## Ti/1-layer BeTe/Si(110) heterostructure
LDA results
electron barrier height: 0.855 eV
work of separation (WoS): 1.67 J/m2
slope parameter S: 0.14

## Al/3-layer ZnS/Si(110) heterostructure
PBE results
electron barrier height: 1.00 eV
log10 DOS at mid-gap: 12.94 per eV and cm²
work of separation (WoS): 1.11 J/m2

## type-A NiSi2/Si interface with 1/3 ML of P in plane 0 and a doping concentration of 3 × 10²⁰ cm⁻³
LDA results
electron barrier height: 0.123 eV
work of separation (WoS): 2.69 J/m2
energy depth of E_F within the slab's own electronic bands: 0.00 eV
base-10 logarithm of the contact resistivity to p-type material: -8.76 Ω cm²

## Ag/GaP(110)
PBE results
electron barrier height: 1.67 eV
log10 DOS at mid-gap: 14.40 per eV and cm²
work of separation (WoS): 1.24 J/m2
slope parameter S: 0.042
observed: Ag on GaP: Schottky barrier for electrons = 1.2 eV (300 K, n-type; average where reported values spread)

## Rh contact to InP(110) with 2 monolayers of interfacial MgS
r2SCAN results
electron barrier height: 1.00 eV

## Ti contact to GaP(110) with 3 monolayers of interfacial AlP
r2SCAN results
electron barrier height: 1.61 eV

## Ir on Si(110)
PBE results
electron barrier height: 0.707 eV
work of separation (WoS): 6.07 J/m2
slope parameter S: 0.092
observed: Ir on Si: Schottky barrier for electrons = 0.9 eV ((111) face, laterally homogeneous, image-force corrected, I/V)